Simulation summary

In6AlAs7 (Cm), +1.6% uniaxial strain along [100]
functional: r2SCAN meta-GGA
energy relative to the unstrained cell: 1.312 meV/atom
uniaxial stress, positive in tension: 0.965 GPa

Sn4SiGe3 (P3m1), +3% biaxial strain in the (0001) plane
functional: DFT (PBEsol)
remark: doubtful
energy relative to the unstrained cell: 17.29 meV/atom

HfZr2O6 (C2), +1.2% uniaxial strain along [100]
functional: PET-OMat-S (machine-learned potential)
energy relative to the unstrained cell: 0.326 meV/atom
uniaxial stress, positive in tension: 0.461 GPa

Bi2Te2Se, 2D sheet, -0.8% biaxial strain in its plane
functional: DFT (PBEsol)
energy relative to the unstrained cell: 1.029 meV/atom
mean in-plane stress, positive in tension: -0.645 N/m

LaAgO2 (P-6m2), -3% biaxial strain in the (0001) plane
functional: PET-OMat-S (machine-learned potential)
energy relative to the unstrained cell: 14.31 meV/atom
mean in-plane stress, positive in tension: -4.565 GPa

GdScO3 (gadolinium scandate) (Pnma), -3% uniaxial strain along [100]
functional: PET-OMat-S (machine-learned potential)
energy relative to the unstrained cell: 8.405 meV/atom
uniaxial stress, positive in tension: -6.904 GPa

In3GaAsSb3 (Cm), -1.5% uniaxial strain along [100]
functional: DFT (PBEsol)
energy relative to the unstrained cell: 1.710 meV/atom
uniaxial stress, positive in tension: -1.114 GPa

Y6TaNbO14 (C2/m), -0.75% biaxial strain in the (010) plane
functional: SevenNet-l3i5+D3(BJ) (machine-learned potential)
energy relative to the unstrained cell: 1.505 meV/atom
mean in-plane stress, positive in tension: -2.425 GPa

Mn2FeCo (P4/mmm), -2% uniaxial strain along [001]
functional: MACE-MPA-0 (machine-learned potential)
energy relative to the unstrained cell: 2.225 meV/atom
uniaxial stress, positive in tension: -3.156 GPa

In8P7As (R3), -1.2% uniaxial strain along [0001]
functional: r2SCAN meta-GGA
energy relative to the unstrained cell: 1.056 meV/atom
uniaxial stress, positive in tension: -1.162 GPa

Pt2PdNiSi4 (Pm), -2% biaxial strain in the (100) plane
functional: MACE-MPA-0 (machine-learned potential)
energy relative to the unstrained cell: 9.168 meV/atom
mean in-plane stress, positive in tension: -5.202 GPa

W2MoO9 (Cmmm), +1.6% biaxial strain in the (001) plane
functional: PET-OMAD-S (machine-learned potential)
energy relative to the unstrained cell: 10.25 meV/atom
mean in-plane stress, positive in tension: 6.661 GPa

NbW3S8 (Pmm2), -1% biaxial strain in the (010) plane
functional: PBE+D3(BJ)
energy relative to the unstrained cell: 3.348 meV/atom
mean in-plane stress, positive in tension: -2.986 GPa

WMoB4 (R-3m), +1.5% biaxial strain in the (10-10) plane, other dimensions held
functional: PET-OMAD-S (machine-learned potential)
energy relative to the unstrained cell: 9.233 meV/atom
mean in-plane stress, positive in tension: 10.61 GPa

CuCrS2 (R3m), +1% biaxial strain in the (0001) plane
functional: PET-OMat-S (machine-learned potential)
energy relative to the unstrained cell: 1.551 meV/atom
mean in-plane stress, positive in tension: 1.479 GPa

AgCuAl (Imm2), +1% uniaxial strain along [001]
functional: MACE-MPA-0 (machine-learned potential)
energy relative to the unstrained cell: 0.159 meV/atom
uniaxial stress, positive in tension: 0.339 GPa